DFT results

r2SCAN gives interstitial H in Al8SbAs7 in F-43m (an ordered alloy) a Q_Bader(H), q = +1 of -0.45 e and a Q_Bader(H), q = -1 of -0.81 e.

r2SCAN gives hydrogen at an interstitial site in ordered In0.25Al0.75As in P-43m (ordered phase of the alloy) a Q_Bader(H), q = +1 of -0.31 e and a Q_Bader(H), q = -1 of -0.82 e.

r²SCAN+rVV10 gives H on Sb's site in GaAlSb2 in P-4m2 (an ordered alloy) a Q_Bader(H), q = +2 of -0.80 e, a Q_Bader(H), q = 0 of -0.83 e and a Q_Bader(H), q = -2 of -0.70 e.